First-principles data

formula	system	functional	remark	result
clean Si(100)-p(2×2) with buckled dimers	etch step SF6(g) → 3 F (each on 1 Si) + SF3 (on 1 Si) (SF6 breaking its S-F bond), 1.18 nm² cell	transition-state theory on rev-vdW-DF2//r²SCAN+rVV10	not checked against measurements	log10 of the reaction rate per free site (s⁻¹) from the gas at 1 Torr and 25 °C 2.8; log10 of the reaction rate per free site (s⁻¹) from the gas at 1 Torr and 250 °C 3.0; log10 of the reaction rate per free site (s⁻¹) from the gas at 1 Torr and 600 °C 3.3; log10 of the unimolecular rate constant in s⁻¹ at 25 °C, adsorbed state to transition state 9.9; log10 of the unimolecular rate constant in s⁻¹ at 250 °C, adsorbed state to transition state 11.2
single-silanol-terminated (101) surface of α-cristobalite SiO2 with a hydroxyl density of 4.9 nm⁻²	etch step (*O)2GeF2 + HF(g) → (*O)GeF3 + *OH (HF breaking the Ge-O back bond; once the site has reacted with 1 HF; Ge in place of the reacting Si atom), 1.63 nm² cell	transition-state theory on rev-vdW-DF2//r²SCAN+rVV10	r2SCAN+rVV10 missed its lab check on barriers	log10 of the reaction rate per free site in s⁻¹ from the gas phase at 1 Torr and 25 °C -1.5; log10 of the reaction rate per free site in s⁻¹ from the gas phase at 1 Torr and 250 °C 0.0; log10 of the reaction rate per free site in s⁻¹ from the gas phase at 1 Torr and 600 °C 0.8; common logarithm of the rate coefficient in s⁻¹ for crossing the barrier from the adsorbed state at 25 °C -0.9; common logarithm of the rate coefficient in s⁻¹ for crossing the barrier from the adsorbed state at 250 °C 4.7; common logarithm of the rate coefficient in s⁻¹ for crossing the barrier from the adsorbed state at 600 °C 7.7